InLa₂O₂ (I4/mmm) by r²SCAN → formation enthalpy -2.63 eV/atom
CaIn (Pm-3m), (211) surface by r2SCAN+rVV10 → surface energy σ 0.87 J m⁻²
Bi₁₄MoO₂₄ (P1), H interstitial by r2SCAN, against HSE06's band edges → donor transition level below the conduction band minimum 0.97 eV, acceptor ionization energy ΔEA from the valence band edge 2.83 eV, trap depth of the deepest defect level, relative to the nearest band edge 0.97 eV, formation energy of H_i⁺ at the VBM relative to H₂ gas -1.82 eV
SSc₂Zn (Cmcm) by r2SCAN+rVV10 → modulus of rigidity 52 GPa, modulus of elasticity 133 GPa
Cu2BeSnTe4 (Pmn21) by HSE → computed band gap 0.40 eV
Hf₃NPb (Pm-3m) by r²SCAN → atomic volume 18.1 Å3/atom
C₃TiZr₂ (P-3m1), dilute solid solution of vanadium by r²SCAN → solution enthalpy ΔH_sol of vanadium -0.85 eV, E_sol(V) at the solubility limit 0.36 eV, relaxation volume of the V solute -3.1 Å3
Al₁₅Ba₂Mg₂ (R-3m), (01-12) surface by r²SCAN → surface energy σ 0.74 J m⁻²
Ca₈CrGe₇O₂₄ (P-1) by r2SCANh → atomic volume 10.3 Å3/atom
AlGa₂InO₆ (C2/c) by r²SCAN → bulk modulus B 182 GPa
CdGe₂Sc₂ (P4/mbm), (201) surface by r²SCAN → surface energy σ 1.12 J m⁻²
AsSc₂Se (R-3m) by r²SCAN → magnetic moment per atom 0.00 μB per atom
β-As2Te3 (R-3m) by r2SCAN+D4 → E_exfol 18.4 meV/Å²
Ga₇In₈NiSb₁₆ (Fmm2) by r2SCAN+rVV10 → largest atomic magnetic moment 0.88 μ_B, magnetization 0.00 T, absolute value of the spin polarization at EF 0.00 %, FM stabilisation energy against the most favourable competing order -11 meV per magnetic atom
magnesiochromite (magnesium chromite) by r²SCAN → modulus of rigidity 75 GPa, modulus of elasticity 198 GPa
La₃Sn (Pm-3m) by r²SCAN (remark: the magnetic order is undecided) → magnetic moment per atom 0.20 μB per atom
HfNZr₄ (C2/c), (100) surface by r²SCAN → Ead of F using r²SCAN -3.282 eV
La2TiPd9 (P4/mmm) by r²SCAN → magnetic moment per atom 0.00 μB per atom
MoNb₂W (Fm-3m) by r²SCAN → bulk modulus B 235 GPa
Ag₃GeS₄ (I-42m), neutral Ag-site vacancy, at the Ag-rich extreme by r2SCAN+rVV10 → formation energy E_f 1.22 eV
Cd2SnSiP4 (I-4), Ni on Sn's site by the study of a defect (r2SCAN, against HSE06's band edges) → defect formation energy at mid-gap under the most favorable growth conditions 1.85 eV, E_form (lowest-energy defect site, midgap EF, growth conditions favouring the defect) 1.85 eV
ZrTe3 (P21/m) by rev-vdW-DF2 → density ρ 6.77 g/cc, energy above the convex hull of competing phases -29 meV per atom, N(EF) 0.32 per eV per atom [experimental value: density 6970 kg/m³]
CuIn3P2Te2 (Fmm2), (110) surface by r²SCAN → surface energy σ 0.78 J m⁻²
Cu₈Ge₄Mg₄NTe₁₅ (Cm), (311) surface by r²SCAN → surface energy σ 0.38 J m⁻²